DFT results

monoclinic Ga1 Ni1 Sr1 [C2/m] / DFT-r2SCAN / Drude plasma energy ħΩ_p: 3.75 eV / RMS Fermi velocity: 4.31 ×10⁵ m/s / ρ·λ: 16.2 ×10⁻¹⁶ Ω m² / lowest Drude plasma frequency: 2.61 eV / ωp,max: 4.80 eV / ρ0λ along the best axis: 10.9 ×10⁻¹⁶ Ω m²